delafossite LaCuO2 (R-3m), (11-20) surface, 7.7 Å film | PET-OMat-S (machine-learned potential) | specific surface energy 0.68 J/m2
monoclinic InGaPSb (Cm) | vdW-DF | density of electronic states g(E) within roughly 0.4 eV on either side of the Fermi level 0.081 states/eV per atom
AlSb, neutral point defect V_{Al} in a sheet, aluminum-rich, 36 atoms/cell | PET-OMAD-S (machine-learned potential) | formation energy E_f 0.14 eV
LiGaSe2 (I-42d) | GGA-PBEsol | electron effective mass 0.23 mₑ
hexagonal InAlO3 (P63/mmc), point defect N_{O} (4-fold site), 1 in every 18 substituted | r²SCAN | total spin magnetic moment of the cell 1 μ_B | maximum site-projected spin moment 0.436 μ_B
monoclinic GeSi2N4 (Cc), point defect B_{Si} (site 2 of 2), 12.5% B-doped | GGA-PBEsol | a 6.477 Å | unit-cell parameter b 9.295 Å | cell parameter along the c axis 5.651 Å | average bond length at the dopant site (4 nearest neighbors) 1.596 Å | relative change in volume per atom -2.629 %
CuPt-ordered Ga2AsSb (R3m), (11-20) surface, 8.3 Å film | LDA (remark: doubtful: it includes the strain energy of another functional's geometry) | specific surface energy 0.65 J/m2
trigonal GaBN2(11-20) slab (P3m1), 7.2 Å slab | r²SCAN | EA 3.00 eV
hexagonal HfN(10-10) slab (P63/mmc), 10.9 Å slab | GGA-PBE | density of electronic states g(E) within roughly 0.2 eV on either side of the Fermi level 0.383 states/eV per atom
3R-MoSSe (R3m), sheet, 1 layer | LDA (remark: doubtful) | EA 3.64 eV
Mn8Ru4Si3Ge (P-43m) | rev-vdW-DF2 (remark: doubtful: it includes the strain energy of another functional's geometry) | alloy formation enthalpy from the F-43m parent compounds Mn2RuSi and Mn2RuGe 2.033 meV per atom
monoclinic RbAuI3(100) slab (C2/m), 11.7 Å slab | HSE06@PBE | EA 4.35 eV